First-principles data

Calculations on the 197Au Mössbauer spectrum of L21 InAu2U with DFT (r2SCAN) yield a quadrupole splitting (Au) of 0.03 mm/s. With DFT (r2SCAN), we obtain for VCoNiIr in Pmmm a field gradient Vzz (Ir) of -8.40 ×10²¹ V/m², a field gradient's asymmetry (Ir) of 0.09, a quadrupole coupling size (Ir) of 166 MHz and a highest NQR line (Ir) of 83.0 MHz. With r2SCAN+rVV10, we obtain for the 193Ir Mössbauer spectrum of La2IrTe in R-3m a quadrupole splitting (Ir) of -1.42 mm/s, a field gradient Vzz (Ir) of -9.20 ×10²¹ V/m² and a field gradient's asymmetry (Ir) of 0.00. Calculations on a Lu5Si3/AlGaN2(0001) Schottky junction with DFT (r2SCAN) yield an interface energy of 0.11 J/m². Calculations on CoFe4Zr5 in No. 123 with r2SCAN + spin-orbit coupling yield a magnetic anisotropy constant of 0.099 MJ/m³ and a magnetic anisotropy energy of 0.020 meV per magnetic atom. With evGW0, we obtain for InAgCs2Cl6 double perovskite in No. 225 (r2SCAN+rVV10 optimized structure) a calculated least direct gap of 3.68 eV. Calculations on A-site-ordered perovskite Mn4Cu3CaO12 (at a temperature of 300 K) with r2SCAN+U yield a frequency below which heat is carried (50%) of 81 cm-1 and a frequency below which heat is carried (90%) of 237 cm-1. Calculations on a cubic CoSb3(110)/cubic GaN(110) junction with r2SCAN+rVV10 yield a work of separation of 1.19 J/m² and an interface dipole of -0.09 eV. With DFT (r2SCAN), we obtain for RbZr2P3O12 in No. 167 (at a temperature of 300 K) a median free path (heat carriers) of 2.7 nm and a median lifetime (heat carriers) of 1.2 ps. With r2SCAN + spin-orbit coupling, we obtain for La2CoSb4 in P-4m2 a magnetic anisotropy constant of 0.072 MJ/m³ and a magnetic anisotropy energy of 0.087 meV per magnetic atom. Calculations on Rh4CoCr3 in No. 139 with DFT (r2SCAN) yield an energy above hull of 24 meV/atom. Calculations on the 193Ir Mössbauer spectrum of IrLaCa2Ba in No. 123 with DFT (r2SCAN) yield a quadrupole splitting (Ir) of 4.08 mm/s, a field gradient Vzz (Ir) of 26.4 ×10²¹ V/m² and a field gradient's asymmetry (Ir) of 0.00.